DFT results

SiGe in R3m, -0.5% biaxial strain in the (0001) plane
functional: PET-MAD-S 1.6 (machine-learned potential)
lowest zone-centre optic mode frequency (negative when imaginary): 98.07 cm^-1

hexagonal Y2O3 in P-3m1, +1% (11-20) biaxial strain
functional: GW (G₀W₀@PBEsol)
calculated band gap: 5.91 eV
expt.: unstrained Y2O3 (Ia-3): band gap 5.6 eV (approximate)

MnNiTi2O6 in R3
functional: rigid-ion Morse (force field)
remark: not the ground state
volume: 10.8 Å^3/atom

wurtzite AlSb in P6_3mc
functional: AM05
electron effective mass m*: 0.15 m₀
expt.: AlSb (F-43m): electron mass 0.3 m_e (approximate)